DFT results

| compound | symmetry | case | functional | remark | result |
|---|---|---|---|---|---|
| CoNiGe | P3m1 | - | DFT-PBE | - | volume 11.8 Å³/atom |
| alpha-lithium aluminum hexahydride | - | uniaxial ε_[0001] = +3%, ε_⊥ = 0 | HSE06@PBE | - | calculated band gap 4.49 eV |
| ZrCrSb2 (zirconium chromium antimonide) | P-3m1 | - | DFT-PBEsol | not the ground state | volume 21.9 Å³/atom |
| InGa3Se3S | P3m1 | at 3 GPa | PET-OMat-S+D3(BJ) (machine-learned potential) | without LO-TO splitting | highest zone-center phonon 326 cm-1 |
| strontium hydride chloride | P4/nmm | - | GW (G0W0 from PBE) | - | calculated smallest direct gap 6.164 eV |
| CoZnTe2 (cobalt zinc telluride) | P3m1 | - | MACE-MPA-0 (machine-learned potential) | - | shear modulus (Hill average) 14.55 GPa; Young's modulus (Hill average) 38.84 GPa; elastic constant C11 54.02 GPa; elastic constant C12 32.12 GPa; elastic constant C13 24.23 GPa; elastic constant C33 88.09 GPa |
| ordered Ta0.5Nb1.5CN | Pmm2 | -1.5% equibiaxial strain in (100) | DFT-PBE | - | volume 10.7 Å³/atom |
| BiPSeTe2 | R3m | - | DFT-HSE06 | doubtful: the step to a band edge, which was taken from another method's bands, may not hold here | calculated band gap 0.00 eV |
| β-Sn3N4 | P63/m | - | PET-MAD-S 1.6 (machine-learned potential) | - | volume 16.8 Å³/atom |
| GeSi3 | P-4m2 | - | DFT-r2SCAN | - | calculated band gap 0.56 eV |
| Ge | Ia-3 | +3% biaxial strain in the (110) plane | DFT-PBE | - | density of states within about 0.2 eV of the Fermi level 0.221 states/eV per atom; energy relative to the unstrained cell 14.06 meV/atom; mean in-plane stress, positive in tension 3.179 GPa |
| perovskite-type RbNbO3 | Amm2 | +2% biaxial strain in the (001) plane, other dimensions held | PET-MAD-S 1.6 (machine-learned potential) | - | energy relative to the unstrained cell 9.579 meV/atom; mean in-plane stress, positive in tension 5.263 GPa |
| Cs-Y-Ag compound CsYAg8 | C2/m | - | PET-OMat-S (machine-learned potential) | without LO-TO splitting | highest zone-center phonon 154 cm-1 |
| TiNbSi4 (titanium niobium silicide) | F222 | uniaxial ε_[100] = +1.6%, ε_⊥ = 0 | DFT-PBEsol | - | density of states within about 0.2 eV of the Fermi level 0.252 states/eV per atom; energy relative to the unstrained cell 3.874 meV/atom; uniaxial stress, positive in tension 5.733 GPa |
| InAl2P3 | P3m1 | at 6 GPa | GW (G0W0 from LDA) | - | calculated band gap 1.73 eV |
| ordered W0.5Mo0.5O3 | Amm2 | - | DFT-r2SCAN | - | lowest optical phonon at the zone centre (negative if imaginary) 82.67 cm⁻¹ |